First-principles data

| Formula | Space group | System | Method | Result |
|---|---|---|---|---|
| bromine monochloride | Aem2, #39 | - | the Bethe-Salpeter equation (on r²SCAN's bands) | BSE-calculated electron–hole binding energy of the lowest-lying spin-singlet exciton 1.392 eV; energy separation from S_1 to the first bright excitonic state 338 meV; ΔE_ST 701.6 meV |
| H3IS | R3m, #160 | - | the Bethe-Salpeter equation (on r²SCAN's bands) | BSE-calculated electron–hole binding energy of the lowest-lying spin-singlet exciton 0.576 eV; energy separation from S_1 to the first bright excitonic state 0.000 meV; total oscillator strength of the lowest bright exciton 25.65 per nm³; polarization-maximized oscillator strength of the lowest bright excitonic transition 38.5 per nm³; ΔE_ST 298.7 meV |
| indium(I) tetrafluoroborate | Cmcm, #63 | - | the Bethe-Salpeter equation (on r²SCAN's bands) | BSE-calculated electron–hole binding energy of the lowest-lying spin-singlet exciton 1.304 eV; energy separation from S_1 to the first bright excitonic state 0.000 meV; E(first non-dark singlet) − E(S_1) 0.000 meV; total oscillator strength of the lowest bright exciton 6.08 per nm³; polarization-maximized oscillator strength of the lowest bright excitonic transition 18.2 per nm³; ΔE_ST 1854.8 meV |
| Li2CrO4 | Cmcm | - | the Bethe-Salpeter equation (on r²SCAN's bands) | BSE-calculated electron–hole binding energy of the lowest-lying spin-singlet exciton 2.318 eV; energy separation from S_1 to the first bright excitonic state 526 meV; total oscillator strength of the lowest bright exciton 0.26 per nm³; polarization-maximized oscillator strength of the lowest bright excitonic transition 0.8 per nm³; ΔE_ST 329.2 meV |
| Na2NiO2 | Cmc21 | - | the Bethe-Salpeter equation (on r²SCAN's bands) | BSE-calculated electron–hole binding energy of the lowest-lying spin-singlet exciton 2.138 eV; energy separation from S_1 to the first bright excitonic state 1464 meV; total oscillator strength of the lowest bright exciton 0.24 per nm³; polarization-maximized oscillator strength of the lowest bright excitonic transition 0.7 per nm³; ΔE_ST 922.7 meV |
| B2BeO4 | R-3, #148 | gap: G0W0 | the Bethe-Salpeter equation (on r²SCAN's bands) | BSE-calculated electron–hole binding energy of the lowest-lying spin-singlet exciton 0.751 eV; energy separation from S_1 to the first bright excitonic state 115 meV; E(first non-dark singlet) − E(S_1) 115 meV; total oscillator strength of the lowest bright exciton 0.43 per nm³; polarization-maximized oscillator strength of the lowest bright excitonic transition 1.3 per nm³; ΔE_ST 23.5 meV |
| AlCl6NS2 | Imm2, #44 | - | the Bethe-Salpeter equation (on r²SCAN's bands) | BSE-calculated electron–hole binding energy of the lowest-lying spin-singlet exciton 1.274 eV; energy separation from S_1 to the first bright excitonic state 0.000 meV; total oscillator strength of the lowest bright exciton 1.42 per nm³; polarization-maximized oscillator strength of the lowest bright excitonic transition 4.3 per nm³; singlet-triplet splitting of the lowest excitons 1480.1 meV |
| rubidium borohydride | P42/nmc, #137 | gap: G0W0 | the Bethe-Salpeter equation (on r²SCAN's bands) | BSE-calculated electron–hole binding energy of the lowest-lying spin-singlet exciton 1.488 eV; energy separation from S_1 to the first bright excitonic state 46 meV; E(first non-dark singlet) − E(S_1) 46 meV; total oscillator strength of the lowest bright exciton 2.38 per nm³; polarization-maximized oscillator strength of the lowest bright excitonic transition 3.6 per nm³; ΔE_ST 477.8 meV |
| Br2CdH6N2 | Cmm2, #35 | - | the Bethe-Salpeter equation (on r²SCAN's bands) | BSE-calculated electron–hole binding energy of the lowest-lying spin-singlet exciton 0.472 eV; energy separation from S_1 to the first bright excitonic state 105 meV; total oscillator strength of the lowest bright exciton 0.72 per nm³; polarization-maximized oscillator strength of the lowest bright excitonic transition 2.2 per nm³; ΔE_ST 294.0 meV |
| 6H-Ba3O9SrTa2 | - | gap: G0W0 | the Bethe-Salpeter equation (on r²SCAN's bands) | BSE-calculated electron–hole binding energy of the lowest-lying spin-singlet exciton 1.349 eV; energy separation from S_1 to the first bright excitonic state 259 meV; E(first non-dark singlet) − E(S_1) 259 meV; total oscillator strength of the lowest bright exciton 0.16 per nm³; polarization-maximized oscillator strength of the lowest bright excitonic transition 0.2 per nm³; ΔE_ST 105.8 meV |
| elpasolite Br6Cs2NaSc | - | - | the Bethe-Salpeter equation (on r²SCAN's bands) | BSE-calculated electron–hole binding energy of the lowest-lying spin-singlet exciton 1.533 eV; energy separation from S_1 to the first bright excitonic state 404 meV; total oscillator strength of the lowest bright exciton 1.44 per nm³; ΔE_ST 110.3 meV |
| RbMgSF | P3m1 | - | the Bethe-Salpeter equation (on r²SCAN's bands) | BSE-calculated electron–hole binding energy of the lowest-lying spin-singlet exciton 0.623 eV; energy separation from S_1 to the first bright excitonic state 0.000 meV; E(first non-dark singlet) − E(S_1) 0.000 meV; total oscillator strength of the lowest bright exciton 3.91 per nm³; polarization-maximized oscillator strength of the lowest bright excitonic transition 5.9 per nm³; ΔE_ST 104.4 meV |
| B21CdN21 | P-6, #174 | gap: G0W0 | the Bethe-Salpeter equation (on r²SCAN's bands) | BSE-calculated electron–hole binding energy of the lowest-lying spin-singlet exciton 1.165 eV; energy separation from S_1 to the first bright excitonic state 0.000 meV; E(first non-dark singlet) − E(S_1) 0.000 meV; total oscillator strength of the lowest bright exciton 2.13 per nm³; polarization-maximized oscillator strength of the lowest bright excitonic transition 3.2 per nm³; ΔE_ST 1643.8 meV |
| thorium nitride fluoride | P4/nmm, #129 | - | the Bethe-Salpeter equation (on r²SCAN's bands) | BSE-calculated electron–hole binding energy of the lowest-lying spin-singlet exciton 0.516 eV; energy separation from S_1 to the first bright excitonic state 177 meV; total oscillator strength of the lowest bright exciton 1.03 per nm³; polarization-maximized oscillator strength of the lowest bright excitonic transition 1.5 per nm³; ΔE_ST 76.9 meV |
| Br6Na3Sc | C2, #5 | - | the Bethe-Salpeter equation (on r²SCAN's bands) | BSE-calculated electron–hole binding energy of the lowest-lying spin-singlet exciton 1.667 eV; energy separation from S_1 to the first bright excitonic state 186 meV; total oscillator strength of the lowest bright exciton 0.15 per nm³; polarization-maximized oscillator strength of the lowest bright excitonic transition 0.4 per nm³; ΔE_ST 152.1 meV |
| strontium thioaluminate | I422, #97 | gap: HSE06 | the Bethe-Salpeter equation (on r²SCAN's bands) | BSE-calculated electron–hole binding energy of the lowest-lying spin-singlet exciton 0.405 eV; energy separation from S_1 to the first bright excitonic state 213 meV; total oscillator strength of the lowest bright exciton 0.64 per nm³; polarization-maximized oscillator strength of the lowest bright excitonic transition 1.0 per nm³; ΔE_ST 114.9 meV |